DFT results

1. Sn3IrLa in I4mm, (1 0 0)-oriented surface, 11.9 Å film: HSE (remark: doubtful) work function Φ 4.02 eV
2. VRh, (001) film, about 13 Å thick (on the ordered crystal's own axes): v2-sregTM work function Φ 4.88 eV
3. Cu4Au2Pt3 in C2/m, (1 0 0)-oriented surface, 4.0 Å film: BEEF-vdW work function Φ 5.06 eV
4. Al4CuNi2Pt in P4mm, (1 1 0)-oriented surface, 8.2 Å film: GGA-PBEsol work function Φ 4.76 eV
5. La3PSe2 in Immm, (0 0 1)-oriented surface, 6.4 Å film: r2SCAN+SOC (remark: doubtful) work function Φ 2.47 eV
6. SnTaS4 in C2/m, two-dimensional (2D) nanosheet, 1 layer: DFT-LDA (remark: doubtful) work function Φ 5.82 eV
7. V2ScB6 in P6/mmm, (10-10)-oriented surface, 4.5 Å film: HSE work function Φ 5.31 eV
8. TiNi2Cu in Pmmn, (100) surface, 6.3 Å film: GGA-PBEsol work function Φ 4.67 eV
9. MoWTa4 in P4/mmm, (1 1 0)-oriented surface, 9.1 Å film: HSE work function Φ 4.87 eV
10. Mn2ZnC in P63/mmc, (10-10) surface, 9.7 Å film: GGA-PBEsol work function Φ 3.98 eV
11. BiSrAs in Cmcm, (0 0 1)-oriented surface, 4.3 Å film: SG4 work function Φ 3.82 eV
12. Tl3Ho in Pm-3m, (1 1 1)-oriented surface, 5.4 Å film: GGA-PBEsol work function Φ 3.59 eV
13. Ru2NiCuAl4 in I4mm, (100) surface, 8.0 Å film: r²SCAN work function Φ 4.92 eV
14. Pd2MgSr in R-3m, (11-20)-oriented surface, 4.5 Å film: N12 work function Φ 3.42 eV
15. AgPdF4 in P21/c, (0 0 1)-oriented surface, 5.6 Å film: r²SCAN work function Φ 7.19 eV
16. MgY2Au in P4/mmm, (110) surface, 5.2 Å film: AM05 work function Φ 2.68 eV
17. AlMnCrTi in F-43m, (1 1 0)-oriented surface, 4.2 Å film: DFT-LDA (remark: doubtful) work function Φ 4.14 eV
18. SbSe2 in R-3m, two-dimensional (2D) nanosheet, 2 layers: r2SCAN+D3(BJ) (remark: doubtful: the result may have an error that comes from the set-up or the analysis) work function Φ 5.43 eV
19. HfTiNbSn, (110) film, about 12 Å thick, with In for the outermost Sn: GGA-PBEsol work function Φ 4.48 eV
20. CaNiSi2 in P63/mmc, (11-20) surface, 9.6 Å film: GGA-PBEsol work function Φ 4.02 eV
21. AlZn2Y2 in P4/mbm, (1 0 0)-oriented surface, 10.4 Å film: r2SCAN+rVV10 work function Φ 3.06 eV
22. Eu2O2S in P-3m1, (11-20) surface, 3.8 Å film: GGA-PBEsol work function Φ 4.35 eV
23. Ga2CuNi3Zr2 in P3m1, (11-20)-oriented surface, 10.2 Å film: r²SCAN work function Φ 4.36 eV
24. Pt2Nb3Ta3 in R32, (10-10)-oriented surface, 8.4 Å film: HSE work function Φ 4.04 eV